Calculated properties

r2SCAN+D4 gives BiLi₅O in F4̄3m (P = 8 GPa) a hole mass (harmonic mean over directions) of 0.255 m_e.

DFT-LDA predicts that HfGeSi4N8 in R3m has a hole mass (harmonic mean over directions) of 0.702 m_e.

GGA-PBEsol predicts that delafossite CuYO₂ in R3̄m (P = 1.5 GPa) (remark: doubtful) has a hole mass (harmonic mean over directions) of 1.595 m_e.

GLLB-SC gives WSSe in Cm (+3% strain along [010], no Poisson relaxation) a hole mass (harmonic mean over directions) of 0.717 m_e.

PBE+D3(BJ) gives ordered InSe₀.₅S₀.₅ in R3m a hole mass (harmonic mean over directions) of 0.211 m_e.

GGA-PBE gives Sc₂CdS₄ in I4̄ a hole mass (harmonic mean over directions) of 2.466 m_e, a shear modulus (Hill average) of 9.23 GPa, a Young's modulus (Hill average) of 24.45 GPa, an elastic constant C11 of 28.78 GPa and an elastic constant C12 of 19.41 GPa.

GGA-PBE predicts that ScAl3O6 in Cm has a hole mass (harmonic mean over directions) of 2.422 m_e.

GGA-PBE gives BaSrTi2O6 in P4/mmm (-1% biaxial strain in the (110) plane) a hole mass (harmonic mean over directions) of 1.151 m_e, an energy relative to the unstrained cell of 3.067 meV/atom and a mean in-plane stress, positive in tension of -3.663 GPa.

GGA-PBE predicts that GeTi2O6 in C2 (remark: doubtful) has a hole mass (harmonic mean over directions) of 2.714 m_e.

rSCAN predicts that hexagonal yttrium oxide in P3̄m1 has a hole mass (harmonic mean over directions) of 0.927 m_e.

GGA-PBEsol gives Sr2HfZrO6 in Pmm2 (at 12 GPa) (remark: doubtful) a hole mass (harmonic mean over directions) of 1.239 m_e.

r2SCAN+D4 gives ordered Mg₀.₅Zn₀.₅Cl₂ in C2/m (biaxial ε∥ = +1.6%, (100) plane) (remark: doubtful) a hole mass (harmonic mean over directions) of 2.070 m_e.